Computed values

formula, symmetry, case, method, ionization energy [eV]
beta-NiB4O7, -, "(110) face, terminated by BO over 3 O, from the bulk band edges", r²SCAN+U, 7.5
Ca2Zr3O8, "C2/m, No. 12", "(110) face, terminated by O over O and Ca, from the bulk band edges", hybrid DFT (HSE06), 7.3
lithium tetrachlorogallate, "P2_1/c, No. 14", "(010) face, terminated by 2 Cl (out of GaCl3) over GaCl (out of GaCl3), Cl, Li, Li, Cl, GaCl3, GaCl3 and Cl, from the bulk band edges", DFT (r2SCAN), 8.4
LaSc(PO4)2, "P-3m1, No. 164", "(01-12) face, terminated by 2 O over O, from the bulk band edges", hybrid DFT (HSE06), 8.9
LaSiO3F, "P-62c, No. 190", "(10-12) face, terminated by F over SiO2, from the bulk band edges", hybrid DFT (HSE06), 8.1
2H-molybdenum diselenide, -, "(0001) face, terminated by Se over Mo, from the bulk band edges", r²SCAN+rVV10, 5.2
IrSb2, "P2_1/c, No. 14", "(001) face, terminated by Sb over Sb and Ir, from the bulk band edges", hybrid DFT (HSE06), 4.8
chalcopyrite magnesium silicon phosphide, -, "(001) face, terminated by half a plane of P over MgSi, from the bulk band edges", DFT (r2SCAN), 5.9
YInO3, P63cm, "(11-20) surface, ending in O over 2 O, 3 In, 2 O, O and Y6O6, from the bulk band edges", DFT (r2SCAN), 6.0
Sr6Si2O, P21/c, "(001) surface, ending in half a plane of O over 2 Sr, from the bulk band edges", DFT (r2SCAN), 2.6
K3(CO3)F, "R-3c, No. 167", "(10-14) face, terminated by K over O, from the bulk band edges", DFT (r2SCAN), 3.5
Y5GaS9, P-1, "(010) surface, ending in Y over Ga, from the bulk band edges", hybrid DFT (HSE06), 5.2
chalcopyrite silver aluminum telluride, -, "(101) face, terminated by Ag over Te, from the bulk band edges", r²SCAN+rVV10, 5.3
Nb2RuPtSn2, "I-42d, No. 122", "(101) face, terminated by half a plane of NbSn over Pt, NbSn and Ru, from the bulk band edges", hybrid DFT (HSE06), 4.7
FeSi-type ruthenium monosilicide, "P2_13, No. 198", "(111) face, terminated by Ru over 3 Si, from the bulk band edges", hybrid DFT (HSE06), 5.0
LaCu7O12, Im-3, "(100) surface, ending in 2 O over 2 O and 4 Cu, from the bulk band edges", hybrid DFT (HSE06), 7.3